Simulation summary

We ran r2SCAN ΔSCF on r2SCAN+rVV10 geometries on a Ga atom (bonded to 3 Cl, and to O of the surface) of intact adsorbed GaCl3 on amorphous Al2O3 with 7.2 OH per nm² (coverage 0.90 per nm²) (remark: its lab check passed, but had no case like this; one small patch, and a learned potential made the glass; the surface is metastable, as it has a lower form; its calibration, in a metal, may not carry over; a bond of the surface opens) and found that its binding energy E_b of the gallium 2p3/2 level with respect to the vacuum level of the surface without adsorbates (calibrated to one measured line) is 1123.59 eV. We ran ωB97M-V//r2SCAN+rVV10 on the reaction GeH3* → GeH* + H2(g) (elimination from an adsorbed fragment; the group's H leaves with one of its own H atoms) at the two atoms of one dimer (Si-GeH3 and Si-H) on otherwise H-covered Si(001)-2×1 (2.36 nm² cell) (remark: not checked against measurements; a higher saddle may lie on the way; the surface rearranged as it relaxed) and found that its forward reaction barrier, E_a,fwd is 1.85 eV and its reverse barrier from the adsorbed products is 0.50 eV. We ran optB86b-vdW on a heterostructure of monolayer PtS2 on polar monolayer α-In2Se3 (2×2 on √3×√3 cells, rotated by 30°, the polar layer strained to fit, the polar layer's dipole towards PtS2, which lies on its fourfold side) (remark: not checked against measurements) and found that its valence-band maximum (VBM) vs. vacuum above the slab is -5.468 eV and its CB edge position vs. top vacuum level is -4.747 eV. When gaseous ZrCl2Br2 (name: dibromodichlorozirconium) is calculated with CCSD(T)//ωB97X-D3(BJ) (remark: not checked against measurements), the IP_ad is 10.56 eV, the electron affinity (vertical) is 1.15 eV, the adiabatic electron affinity is 1.68 eV and the anion vertical detachment energy is 2.16 eV. When the reaction SiPh(OMe)3 → SiPh(OMe)2* + OMe* (SiPh(OMe)3 = trimethoxy(phenyl)silane) on amorphous HfO2 with 6.7 OH per nm² (1.19 nm² cell) is calculated with r2SCAN+rVV10 (remark: one patch of a glass that a learned potential made; other bonds change too), the d_TS(Si–O) of the bond formed in the reaction is 1.64 Å, the d_TS(O–Hf) of the bond formed in the reaction is 2.07 Å, the Si–O separation at the saddle point for the bond that breaks is 2.27 Å and the TS imaginary frequency (lower bound) is 80 cm⁻¹. When the reaction Ir(CH2CHCHCH2)(Cp)* → Ir(CH2CHCHCH2)* + (Cp)* on Ir(211) is calculated with optB88-vdW//rev-vdW-DF2 (remark: this method puts whole depositions too far uphill), the reaction energy E_rxn, non-interacting separate adsorbates is -1.84 eV. We ran DFT (r2SCAN) on S interstitial migration in palladium [Fm-3m, no. 225] (at the highest saddle for diffusion in three dimensions, S next to 4 Pd) (remark: run without spin, though r2SCAN would give the crystal moments) and found that its lower local-mode energy ħω_⊥ of sulfur transverse to the path (frozen host) is 59 meV and its energy ħω of the higher of the two S modes transverse to the diffusion path (frozen lattice) is 59 meV. We ran ωB97M-V//r2SCAN+rVV10 on the reaction La(HCOO)2* + F* → La vacancy + LaF(HCOO)2(g) at a top La atom (originally bonded to 9 F) on LaF3(0001) surface (1.33 nm² cell) (remark: not checked against measurements) and found that its E_des(etch product) is 6.46 eV. When cyclo[C(CHCH3)CHCHCHCHCH]* → cyclo[C(CHCH2)CHCHCHCHCH]* + H* on Mo(111) is calculated with harmonic transition-state theory on rev-vdW-DF2 (remark: this method missed its lab check on barriers), the 200 °C forward rate constant, log10(k/s⁻¹) is 10.6, the 300 °C forward rate constant, log10(k/s⁻¹) is 11.1, the 400 °C forward rate constant, log10(k/s⁻¹) is 11.4 and the log10 k_b (s⁻¹ per site, unit coverages) at 300 °C is 6.1. When Ca on Si's site in beta-Si3N4 [P63/m] is calculated with DFT (r2SCAN) (remark: the spin is unsure), the unpaired electron number in the q = 0 state is 2, the unpaired electron number in the q = -1 state is 1, the unpaired electron number in the q = -2 state is 0.0, the μ_Ca in the PAW sphere at defect charge state q = 0 is -0.01 Bohr magnetons and the μ_Ca in the PAW sphere at defect charge state q = -1 is 0.00 Bohr magnetons. We ran DFT (PBEsol) on Ru cluster with 4 atoms on Rh(111) (lowest flat-lying form) and found that its minimum Ru-Ru interatomic distance in the cluster is 2.31 Å, its distance to the nearest surface Rh atom is 2.45 Å, its Bader net charge on the supported cluster (positive = electron-deficient) is 0.45 e, its net Hirshfeld spin moment of the cluster is 0.0 Bohr magnetons and its E_adh (vs. isolated cluster at its as-adsorbed geometry, positive if bound) is 11.45 eV. We ran rev-vdW-DF2//r2SCAN+rVV10 on adsorption system of SiI4 on hydroxylated TiO2(001) (anatase), 4.7 terminal OH nm^-2 (coverage 0.78 per nm², intact) (remark: not checked against measurements; the real surface's reconstruction is left out) and found that its adsorption energy E_ads (negative = exothermic) is -0.58 eV. We ran HSE06 on r2SCAN geometries on an O atom (bonded to 3 In and 1 Zn at 2.01 to 2.43 Å) in amorphous multicomponent oxide with In, Ga and Zn cations in a mole ratio of 10:1:1 (defect-free, quenched sample 4) (remark: such values missed their lab check; a learned potential made the glass) and found that its ¹⁷O quadrupole coupling C_Q (eQV_zz/h) is 2.14 MHz. We ran r2SCAN on HSE06 geometries on an In vacancy defect (Vac_In) in indium phosphide (charge -1, spin 1, about C2v symmetry, nucleus: In with 4 P at 2.53 to 2.59 Å, 4.86 Å from the atom with the most spin, mean of 4 alike) (remark: a lower, rearranged state exists; the ground state is unsure; the isotropic part lacks core polarization; in a test radical the isotropic part was over 25% off the all-electron value) and found that its isotropic part of the ¹¹⁵In hyperfine interaction is 13.2 MHz and its ¹¹⁵In dipolar hyperfine coupling T (A∥ = A_iso + 2T) is 2.22 MHz. When an O atom (bonded to C and Ti, and to Si of the surface) of intact adsorbed Ti(OMe)4 on amorphous SiO2 with 4.1 OH per nm² (coverage 0.69 per nm²) is calculated with PBEsol ΔSCF on r2SCAN+rVV10 geometries (remark: not checked against measurements; one small patch, and a learned potential made the glass; the surface is metastable, as it has a lower form), the core-level O 1s binding-energy shift (relative to O bonded to C and Ti in gaseous Ti(OMe)4) is 1.50 eV. When the aqueous cleavage of the Si-N bond of Si(CH3)2(NH2)-NHSiH3 (a cluster model of SiCN) by water (3 further explicit waters, in pure water, direct path with no adduct) is calculated with LC-ωPBE-D3(BJ)/SMD//B3LYP-D4 (remark: this method missed its lab check; the change with temperature is unreliable; a lower path may exist; ωB97M-V's Si-N barriers are far below those from measured etch rates), the common logarithm of the transition-state theory (TST) rate per bond per second in pure water at 80 °C is -5.8 and the common logarithm of the transition-state theory (TST) rate per bond per second in pure water at 160 °C is -3.9.